crystal & system & theory & remark & mean energy of the second-lowest Sb p level in the conduction band (above the valence band edge) [eV] & bottom of the second-lowest Sb p level in the conduction band (above the valence band edge) [eV] & top of the second-lowest Sb p level in the conduction band (above the valence band edge) [eV] & filling of the second-lowest Sb p level in the conduction band [%] & share on Sb of the second-lowest Sb p level in the conduction band [%] \\
\hline
MgZnO$_2$ in space group Pmc2₁ doped to 1.3×10²¹ cm⁻³ with Sb on the Mg sublattice (6.25% of sites) & ordered alloy, periodic neutral dopants, undoped r2SCAN lattice parameters, site sym. m, w/o SOC & TASK on r2SCAN geometries & not checked against measurements; another form is close in energy, and other methods may prefer it & 5.94 & 5.34 & 6.35 & 0.0 & 31 \\